Calculated properties

Q: What does ωB97M-V//ωB97X-D3(BJ) give for the bimolecular gas-phase abstraction step O + Si(CH$_3$)$_4$ → Si(CH$_2$)(CH$_3$)$_3$ + OH?
A: The Eckart tunneling factor at the highest transition state (100 °C) is 3.9, the Eckart tunneling factor at the highest transition state (200 °C) is 2.4, the Eckart tunneling factor at the highest transition state (300 °C) is 1.9 and the Eckart tunneling factor at the highest transition state (400 °C) is 1.6.

Task: estimate the ωB97M-V//ωB97X-D3(BJ) result for the protonolysis reaction Ta(CH$_3$O)$_4$(OH)(g) + H$_2$O(g) → Ta(CH$_3$O)$_3$(OH)$_2$(g) + CH$_3$OH(g).
Answer: Eckart tunneling factor at the highest transition state (100 °C) 1, Eckart tunneling factor at the highest transition state (200 °C) 1, Eckart tunneling factor at the highest transition state (300 °C) 1 and Eckart tunneling factor at the highest transition state (400 °C) 1

Task: estimate the ωB97M-V//ωB97X-D3(BJ) result for the gas-phase protolysis Rh(EtCp)(chd) + HBr → Rh(chd)Br + EtCpH (EtCpH: 1-ethylcyclopentadiene, chd: 1,3-cyclohexadiene).
Answer: Eckart tunneling factor at the highest transition state (100 °C) 1, Eckart tunneling factor at the highest transition state (200 °C) 1, Eckart tunneling factor at the highest transition state (300 °C) 1 and Eckart tunneling factor at the highest transition state (400 °C) 1

Q: What does ωB97M-V//ωB97X-D3(BJ) give for the gas-phase metathesis reaction between Zr(N(CH$_3$)$_2$)4 and SiH$_2$Cl$_2$ yielding Zr(N(CH$_3$)$_2$)3Cl plus SiH$_2$ClN(CH$_3$)$_2$?
A: The Eckart tunneling factor at the highest transition state (100 °C) is 1, the Eckart tunneling factor at the highest transition state (200 °C) is 1, the Eckart tunneling factor at the highest transition state (300 °C) is 1 and the Eckart tunneling factor at the highest transition state (400 °C) is 1.

Task: estimate the ωB97M-V//ωB97X-D3(BJ) result for the gas-phase oxidative addition RuH2(PF3)3 + Si2H6 → RuH2(SiH3)2(PF3)3.
Answer: Eckart tunneling factor at the highest transition state (100 °C) 1, Eckart tunneling factor at the highest transition state (200 °C) 1, Eckart tunneling factor at the highest transition state (300 °C) 1 and Eckart tunneling factor at the highest transition state (400 °C) 1

Q: What does ωB97M-V//ωB97X-D3(BJ) give for Sn(C$_2$H$_5$)(CH$_3$)$_3$ + Zn(C$_2$H$_5$)$_2$ → Sn(C$_2$H$_5$)$_2$(CH$_3$)$_2$ + Zn(C$_2$H$_5$)(CH$_3$) (gas-phase ligand exchange)?
A: The Eckart tunneling factor at the highest transition state (100 °C) is 1, the Eckart tunneling factor at the highest transition state (200 °C) is 1, the Eckart tunneling factor at the highest transition state (300 °C) is 1 and the Eckart tunneling factor at the highest transition state (400 °C) is 1.

Task: estimate the ωB97M-V//ωB97X-D3(BJ) result for the gas-phase metathesis reaction between Hf(N(CH$_3$)$_2$)4 and SiH$_2$I$_2$ yielding Hf(N(CH$_3$)$_2$)3I plus SiH$_2$IN(CH$_3$)$_2$.
Answer: Eckart tunneling factor at the highest transition state (100 °C) 1, Eckart tunneling factor at the highest transition state (200 °C) 1, Eckart tunneling factor at the highest transition state (300 °C) 1 and Eckart tunneling factor at the highest transition state (400 °C) 1

Task: estimate the ωB97M-V//ωB97X-D3(BJ) result for RhH(CO)$_3$ + SiHCl$_3$ → RhH$_2$(SiCl$_3$)(CO)$_3$ (gas phase, oxidative addition).
Answer: Eckart tunneling factor at the highest transition state (100 °C) 1, Eckart tunneling factor at the highest transition state (200 °C) 1, Eckart tunneling factor at the highest transition state (300 °C) 1 and Eckart tunneling factor at the highest transition state (400 °C) 1

Task: estimate the ωB97M-V//ωB97X-D3(BJ) result for the gas-phase ligand exchange CpMo(CO)2(allyl) + GeH$_4$ → CpMo(CO)2H + GeH$_3$CH$_2$CHCH$_2$.
Answer: Eckart tunneling factor at the highest transition state (100 °C) 1, Eckart tunneling factor at the highest transition state (200 °C) 1, Eckart tunneling factor at the highest transition state (300 °C) 1 and Eckart tunneling factor at the highest transition state (400 °C) 1

Q: What does ωB97M-V//ωB97X-D3(BJ) give for the gas-phase reaction of SiH$_3$N(CH$_3$)$_2$ with CH$_3$CH$_2$OH giving SiH$_2$(N(CH$_3$)$_2$)(OCH$_2$CH$_3$) and H$_2$?
A: The Eckart tunneling factor at the highest transition state (100 °C) is 2.8, the Eckart tunneling factor at the highest transition state (200 °C) is 1.8, the Eckart tunneling factor at the highest transition state (300 °C) is 1.5 and the Eckart tunneling factor at the highest transition state (400 °C) is 1.3.

Q: What does ωB97M-V//ωB97X-D3(BJ) give for the gas-phase ligand exchange CoCp2 + Al(CH3)3 → Co(CH3)Cp + Al(CH3)2Cp?
A: The Eckart tunneling factor at the highest transition state (100 °C, quartet path) is 1, the Eckart tunneling factor at the highest transition state (200 °C, quartet path) is 1, the Eckart tunneling factor at the highest transition state (300 °C, quartet path) is 1 and the Eckart tunneling factor at the highest transition state (400 °C, quartet path) is 1.

Task: estimate the ωB97M-V//ωB97X-D3(BJ) result for the gas-phase protolysis YCl3 + HCOOH → Y(HCOO)Cl2 + HCl.
Answer: Eckart tunneling factor at the highest transition state (100 °C) 1, Eckart tunneling factor at the highest transition state (200 °C) 1, Eckart tunneling factor at the highest transition state (300 °C) 1 and Eckart tunneling factor at the highest transition state (400 °C) 1